r2SCAN meta-GGA run on Sc6CuTeSe in P-62m finished: density of states within about 0.4 eV of the Fermi energy = 1.012 states/eV per atom
GFN1-xTB (tight binding) run on NbW3Se7Te in P3m1 finished: density of states within about 0.4 eV of the Fermi energy = 0.374 states/eV per atom